First-principles data

[r²SCAN] Cd31FeO16Te16 in C2: bulk modulus = 66 GPa
[r²SCAN] Ge2 Ta1 Ti2 in P4/mbm: bulk modulus = 163 GPa
[r²SCAN] Mg2IrCu3 in R-3m: bulk modulus = 131 GPa
[GGA-PBEsol] Cu2 Li1 Sn1 in P63/mmc: bulk modulus = 88 GPa